| crystal | system | method | Ca–H separation [angstrom] |
|---|---|---|---|
| gaseous CaH | name: calcium monohydride | ωB97X-D3(BJ) | 1.999 |